Crystal & Symmetry & System & Theory & Remark & Result & measured \\
\hline
tetragonal SnCa$_3$Te$_4$ & P4/mmm, No. 123 & tellurium vacancy defect, site 1d at 0.5 0.5 0.5 & DD-RSH-CAM & - & (+2/+1) defect level above the top of the valence band 0.30 eV; (+2/+1) defect level below the bottom of the conduction band 0.65 eV; (+1/0) defect level above the top of the valence band 0.36 eV; (+1/0) defect level below the bottom of the conduction band 0.59 eV; (0/-1) defect level above the top of the valence band 0.83 eV; (0/-1) defect level below the bottom of the conduction band 0.12 eV & - \\
K on top of InAlAs$_2$(001) & - & - & r²SCAN with HSE06 band edges & this method failed a lab check: a barrier's change between two contacts on one III–V crystal; this method failed a lab check: a barrier's change between two nitrides or other such compounds on Si or Ge & Φ$_{Bn}$ 0.76 eV; Φ$_{Bp}$ 0.60 eV & - \\
monoclinic ZnH$_4$C$_4$O$_4$ & C2/c, No. 15 & p-type carriers & r²SCAN with spin–orbit coupling & The holes are so heavy that they may hop rather than move in bands, which the calculation assumes & maximum power factor per unit relaxation time (PF/τ) at 900 K 14 ×10¹⁰ W/(m K² s) & - \\
orthorhombic CoFe$_3$ & Cmmm, No. 65 & - & r²SCAN with spin–orbit coupling & - & anisotropy constant K 0.18 MJ/m³; magnetocrystalline anisotropy energy 0.013 meV per magnetic atom; anisotropy field B$_a$ 0.18 T; magnetic hardness parameter κ 0.19; upper bound on (BH)_max 340 kJ/m³ & - \\
K2SrOsO5 & Immm & 189Os Mössbauer spectrum & DFT-r2SCAN & - & signed quadrupole coupling constant (QCC) of Os -3.56 mm/s; V$_{zz}$(Os) -5.00 ×10²¹ V/m²; asymmetry parameter η of the Os EFG tensor 0.65 & - \\
P63/mmc WS2(0001) on P3121 GaPO4(0001) & - & - & r²SCAN+rVV10 with HSE06 band edges & - & valence band discontinuity ΔE$_v$ (positive if higher in the film) 2.55 eV; conduction band discontinuity ΔE$_c$ (positive if higher in the film) -2.66 eV & - \\
triclinic AuFe$_2$RbBr$_8$ & P-1, No. 2 & - & r²SCAN+U+rVV10 & - & absolute value of the spin moment μ$_S$ at the Fe site (SOC included) 3.84 μB & - \\
Nb2NiPt9 & P4/mmm & - & r²SCAN with spin–orbit coupling & - & orbital magnetic moment of nickel with spins along the b axis 0.066 μB; m$_L$(Ni) with spins along the a direction 0.052 μB & - \\
Hf$_2$Au on top of InAlAs$_2$(001) & - & - & DFT-r2SCAN & - & specific interfacial energy 0.41 J m⁻² & - \\
Ca2TiO4 & Pnma & Al on Ti's site, in the growth that favours it most & r²SCAN with HSE06 band edges & further charges may be stable & defect formation energy at mid-gap 0.21 eV & - \\
LiAlO$_2$(100) covered by Au(111) & - & - & r²SCAN+rVV10 with HSE06 band edges & - & Φ$_{Bn}$ 3.57 eV & - \\
RbCuIrCl6 & C2 & 193Ir Mössbauer spectrum & r²SCAN+rVV10 & - & ΔE$_Q$(Ir) 0.66 mm/s; V$_{zz}$(Ir) 3.90 ×10²¹ V/m²; asymmetry parameter η of the Ir EFG tensor 0.77 & - \\
cubic Pt$_2$Nd & Fd-3m, No. 227 & - & DFT-r2SCAN & - & V$_{zz}$(Pt) -22.8 ×10²¹ V/m²; asymmetry parameter η of the Pt EFG tensor 0.00 & - \\
monoclinic IrRuLa$_4$ & C2/c, No. 15 & Ir-193 Mossbauer data & DFT-r2SCAN & - & ΔE$_Q$(Ir) 1.39 mm/s; V$_{zz}$(Ir) 8.02 ×10²¹ V/m²; asymmetry parameter η of the Ir EFG tensor 0.90 & - \\
hexagonal AgNiSr$_2$As$_2$ & P-6m2, No. 187 & - & r²SCAN with spin–orbit coupling & - & anisotropy constant K 0.23 MJ/m³; magnetocrystalline anisotropy energy 0.20 meV per magnetic atom & - \\
monoclinic Mn$_8$Ba$_8$O$_{21}$ & Pm, No. 6 & - & DFT-r2SCAN & - & T$_{CW}$ -404 K & - \\
orthorhombic Zn$_2$AuIr & Cmmm, No. 65 & - & DFT-r2SCAN & - & V$_{zz}$(Ir) 16.7 ×10²¹ V/m²; asymmetry parameter η of the Ir EFG tensor 0.63; absolute value of eQV_zz/h at the iridium nucleus 329 MHz; highest Ir NQR frequency 175 MHz; V$_{zz}$(Au) -25.2 ×10²¹ V/m²; asymmetry parameter η of the Au EFG tensor 0.26 & - \\
cubic SnNiCoHf & F-43m, No. 216 & - & r²SCAN with spin–orbit coupling & - & orbital moment μ$_L$ of Hf with magnetisation parallel to [1 −1 1] 0.000 μB; orbital moment μ$_L$ of Hf with magnetisation parallel to [110] 0.004 μB & - \\
triclinic GaInZnSe$_3$S & P1, No. 1 & - & r²SCAN+rVV10 & - & rms displacement of S along the a axis at 298 K 0.106 Å; root-mean-square displacement of sulfur atoms along b at 298 K 0.109 Å; rms displacement of S along c at 298 K 0.102 Å & - \\
famatinite (Cu$_3$SbS$_4$) & - & neutral antimony vacancy defect, Sb-rich & DFT-r2SCAN & ends as Cu on Sb's site beside a vacancy of Cu & energy of formation 1.44 eV & - \\
hexagonal WZnN$_2$ & P6$_3$mc, No. 186 & - & GW (G0W0@HSE06) & - & calculated band gap 0.52 eV & - \\
lithium nitrate (LiNO3) & R-3c, No. 167 & at 300 kelvin & DFT-r2SCAN & - & a-axis lattice thermal conductivity 2.9 W/(m K); κ$_{lat}$ (b axis) 2.9 W/(m K); phonon thermal conductivity parallel to c 3.3 W/(m K) & thermal conductivity = 1.37 W/(m K) (solid), thermal conductivity = 1.35 W/(m K) \\
orthorhombic MnNiGe & Pnma & - & r²SCAN with spin–orbit coupling & - & orbital magnetic moment of manganese with spins along the b axis 0.013 μB; m$_L$(Mn) with spins along the a direction 0.015 μB & - \\
orthorhombic GaIrFe$_{14}$ & Cmmm, No. 65 & - & r²SCAN with spin–orbit coupling & - & orbital moment per Ir atom (M ∥ c) 0.082 μB; orbital moment per Ga atom (M ∥ c) -0.002 μB; orbital magnetic moment of iridium with spins along the b axis 0.077 μB; orbital magnetic moment of gallium with spins along the b axis -0.001 μB & - \\